With r²SCAN, we obtain for orthorhombic ordered Ba$_{0.5}$Sr$_{0.5}$NiPb$_{3}$ (Amm2) a formation energy of -0.3 eV/atom.
With PBEsol, we obtain for I$_\text{Se}$ in a sheet of PtSSe (substitution level 1/12) an energy of substitution of 1.1 eV.
With r2SCAN+D3(BJ)-ATM, we obtain for a neutral Mg-on-Pt antisite (next to 4 Mg and 8 Pt) in MgPt3 (Cmmm) (32-atom cell, Pt-rich) an E$_{f}$ of 1.8 eV.
With r²SCAN, we obtain for a neutral As-on-Al antisite (next to 4 As) in In3Al2P2As3 (Imm2) (30-atom cell) a calculated widest DOS gap near the Fermi level E$_{F}$ of 0.374 eV and a calculated energy gap between occupied and unoccupied states of 0.374 eV.
Calculations on monoclinic Ag$_{5}$Au$_{4}$In(100) (C2/m) (14.5 Å thick film) with HSE12 yield a calculated energy gap of 0.0 eV.
With HSE12s+SOC, we obtain for the (101) surface of NbRh (P4/mmm) (9.1 Å film) a work function of 4.6 eV.
Calculations on cubic AlCr$_{2}$Fe(110) (F$\bar{4}$3m) (6.0 Å thick film) with optB86b-vdW (remark: doubtful) yield a net magnetic moment μ of 0.5 μ_B/atom.
With PBEsol, we obtain for orthorhombic Cs$_{5}$KS$_{6}$ (Amm2) a formation energy of -1.0 eV/atom.
With HLE17, we obtain for tetragonal Al (aluminum) (I4/mmm) (remark: doubtful) an average DOS within approximately ±0.4 eV of the Fermi level of 0.380 states/eV per atom.
With rVV10, we obtain for monoclinic P$_{2}$Se$_{4}$Zr$_{5}$ (C2/m) an average DOS within approximately ±0.4 eV of the Fermi level of 0.376 states/eV per atom.
With GFN1-xTB (tight binding), we obtain for As$_\text{S}$ in trigonal SSe$_{4}$TeZr$_{3}$ (P3m1) (substitution level 1/4) (remark: doubtful: the average over energy may be far from the value at the Fermi level itself, and can even change the other way) an average DOS within approximately ±0.4 eV of the Fermi level of 0.740 states/eV per atom.
With r²SCAN, we obtain for neutral V$_\text{O}$ (site 2 of 4) in monoclinic Ge$_{2}$LaO$_{7}$Sc (C2) (33 atoms per supercell, pure elements as reference) an E$_{f}$ of 3.9 eV.
Calculations on neutral V$_\text{La}$ (next to 3 P and 3 Te) in rhombohedral AsLa$_{8}$P$_{3}$Te$_{4}$ (R$\bar{3}$m) (32-atom simulation cell) with r²SCAN yield an average DOS within approximately ±0.4 eV of the Fermi level of 0.360 states/eV per atom.
With PBEsol, we obtain for neutral Mn$_\text{Pt}$ (site 4 of 5) in tetragonal HfMn$_{3}$Pt$_{12}$ (P4/mmm) (32 atoms per supercell, pure elements as reference) an E$_{f}$ of 0.8 eV.
Calculations on rhombohedral Au$_{6}$Cu$_{7}$(10$\bar{1}$1) (R$\bar{3}$m) (12.6 Å thick film) with r²SCAN yield a surface energy of 1.2 J/m2.
With MACE-MPA-0 (machine-learned potential), we obtain for triclinic Co$_{2}$Cu$_{4}$Pt (P1) an average volume per atom of 12 Å3/atom.
Calculations on orthorhombic Mg$_{2}$S$_{2}$SeZn(100) (Cmc2$_{1}$) (6.0 Å thick film) with r2SCAN+D4 yield a calculated energy gap of 3.4 eV.
Calculations on N$_\text{O}$ in rhombohedral LaTiO$_{3}$ (lanthanum titanium trioxide) (R$\bar{3}$c) (substitution level 1/18) with r2SCAN+D3(BJ) yield an average DOS within approximately ±0.4 eV of the Fermi level of 0.426 states/eV per atom.
With HSE06, we obtain for monoclinic F$_{6}$LiV(010) (C2/m) (10.8 Å thick film) an avg. NN distance r$_{NN}$ of 1.780 angstrom, a vertical distance between the film's topmost and bottommost nuclei of 10.78 angstrom and a shortest interatomic distance of 1.714 angstrom.
With HSE06, we obtain for monoclinic Ag$_{2}$STe$_{2}$ (C2/m) (remark: doubtful: it includes the strain energy of another functional's geometry) a formation energy of 0.0 eV/atom.
Calculations on the (11-20) surface of BaPdP (P63/mmc) (6.2 Å film) with HSE06 yield an average DOS within approximately ±0.2 eV of the Fermi level of 0.475 states/eV per atom.
Calculations on tetragonal AgPdZr(110) (I4mm) (12.3 Å thick film) with rev-vdW-DF2 yield a work function of 4.5 eV.
With PBEsol, we obtain for orthorhombic SbScTe (Pnma) an average volume per atom of 25 Å3/atom.
Calculations on rhombohedral ordered Ba$_{0.5}$Sr$_{0.5}$Te(11$\bar{2}$0) (R3m) (11.7 Å thick film) with r2SCAN+D4 yield a calculated smallest valence-to-conduction band gap at the same k-point of 2.175 eV.
With MACE-MPA-0 (machine-learned potential), we obtain for orthorhombic ordered Cu$_{3}$Ag$_{2}$Zn$_{0.5}$Cd$_{0.5}$ (Amm2) a formation energy of 0.1 eV/atom.
With OFR2, we obtain for tetragonal Al$_{2}$Lu$_{3}$Ru$_{4}$Sc$_{3}$ (I4/mmm) (remark: doubtful: it includes the strain energy of another functional's geometry) a formation energy of -0.5 eV/atom.
With optB88-vdW, we obtain for orthorhombic Pt$_{5}$W(010) (Cmmm) (17.6 Å thick film) a work function of 5.0 eV.
Calculations on triclinic As$_{4}$Cs$_{4}$Cu$_{3}$Ni (P1) with r2SCAN+rVV10 yield an average DOS within approximately ±0.4 eV of the Fermi level of 0.497 states/eV per atom, a spin polarisation near the Fermi level of -24.70 % and a maximum spin magnetic moment on a single atom of 0.574 μB.
With rev-vdW-DF2, we obtain for I$_\text{Te}$ (next to 3 W) in orthorhombic ordered W$_{0.5}$Mo$_{0.5}$SeTe (Pmm2) (substitution level 1/8) (remark: doubtful: it includes the strain energy of another functional's geometry) an energy of substitution of 0.7 eV.
With PBEsol, we obtain for tetragonal Ba$_{2}$Bi$_{2}$SY$_{2}$(100) (I4/mmm) (5.2 Å thick film) a calculated energy gap of 0.0 eV.
With r²SCAN, we obtain for neutral As$_\text{i}$ in orthorhombic As$_{3}$CsMg$_{2}$Zn$_{2}$ (Pmmm) (32-atom simulation cell) (remark: doubtful) a cell spin magnetic moment of 0.333 μB and a maximum spin magnetic moment on a single atom of 0.067 μB.
With HSE06, we obtain for monoclinic ordered Cd$_{0.8}$Hg$_{0.2}$Te$_{0.4}$Se$_{0.6}$ (Cm) a calculated energy gap of 0.6 eV.